DFT results

BaLaAgSe2S (space group Cmcm), self-trapped hole by r²SCAN+rVV10 (remark: no self-trapped carrier was found) -> polaron self-trapping energy 0.00 eV
ordered MgTe₀.₇₅S₀.₂₅ (space group Pmn2₁), interstitial Mg (Mgᵢ) by r²SCAN+rVV10 with HSE06 band edges (remark: further charges may be stable) -> double donor level (2+/1+) above E_v 2.20 eV, double donor level (2+/1+) below E_c 1.14 eV, donor level (1+/0) above E_v 2.83 eV, donor level (1+/0) below E_c 0.51 eV
Heusler Ru₂TiSn (space group Fm3̄m), Sn-site In (In_Sn) by HSE06 -> acceptor level (0/1−) above E_v 0.00 eV, acceptor level (0/1−) below E_c 0.67 eV
As3 La4 (100) (space group I4̄3d), top layer a half layer of As, then 2 La by r²SCAN+rVV10 -> perpendicular relaxation of the outermost arsenic atoms away from the slab's central plane -0.18 angstrom
ytterbium rhodium silicide (space group I4/mmm) by r²SCAN -> Rh–Si nearest-neighbor distance 2.38 angstrom, Yb–Si nearest-neighbor distance 3.11 angstrom
Bi2 La5 O12 (100) (space group C2/m), top layer 2 O, then 2 O and 2 La and, on the other side, top layer LaBi₂O₄, then 2 O by r²SCAN -> averaged surface energy E_surf 0.90 J/m2, average isotropic surface stress (positive = tensile) 1.3 N/m
Ba1 Te4 Y2 (space group Pnma), Ba-site K (K_Ba) by DD-RSH-CAM -> acceptor level (0/1−) above E_v 0.03 eV, acceptor level (0/1−) below E_c 1.56 eV
Be1 Ge1 N2 (space group I4̄2d), Ge-on-N antisite (Ge_N) by DD-RSH-CAM (remark: further charges may be stable) -> acceptor level (0/1−) above E_v 3.34 eV, acceptor level (0/1−) below E_c 1.79 eV
As1 Mg1 Pt5 (101) (space group P4/mmm), top layer a half layer of Pt, then Pt and Pt by r²SCAN -> vacuum work function 4.9 eV
K1 P1 Pd1 S4 (112) (space group P4₂/mnm), top layer a half layer of P, then S by r²SCAN+rVV10 -> surface energy 0.4 J/m2
delafossite copper scandium oxide (space group R3̄m), Cu vacancy (V_Cu), under the most favorable growth conditions for the defect by r²SCAN with HSE06 band edges -> formation energy for E_F in the middle of the band gap 0.27 eV
ordered Hf₀.₅Zr₀.₅O₂ (space group P1̄), O-site N (N_O), Wyckoff position 2i (0.43, 0.17, 0.34) by HSE06 (remark: further charges may be stable) -> zero-phonon energy for electron capture at a centre of charge 0 3.36 eV, structural relaxation energy after a defect of charge 0 captures an electron 1.18 eV, mean phonon energy E_ph for capture of an electron by the 0 charge state 53 meV, Huang–Rhys factor (lower bound) for electron capture in the 0 charge state 22.2, classical barrier height E_b for radiationless electron capture at defect charge 0 1.00 eV, peak photon energy emitted if electron capture by the 0 charge state is radiative 2.18 eV
Sc2TaRu3 (space group Cmmm), (110) surface, ending in Ru over Ta by r²SCAN -> vacuum work function 4.2 eV
Cu2 Eu1 K1 Te4 (101) (space group P4mm), top layer Te, then KEu and, on the other side, top layer Cu, then Te by r²SCAN+rVV10 -> averaged surface energy E_surf 0.48 J/m2, average isotropic surface stress (positive = tensile) 0.6 N/m
rutile germanium dioxide, Sb–Ga defect pair (Sb_Ge–Ga_Ge) by r²SCAN -> binding energy for Ga_Ge′ + Sb_Ge• ⇌ (Ga_Ge-Sb_Ge)× (> 0 is attractive) 0.43 eV
rutile (titanium dioxide), Ti-site Nb (Nb_Ti) by HSE06 (remark: sensitive to the host's soft mode) -> donor level (1+/0) above E_v 3.16 eV, donor level (1+/0) below E_c 0.22 eV; vs measured: TiO2 (phase not stated): defect level below the conduction band = 0.05 eV (for Nb, donor, approximate ionization energy)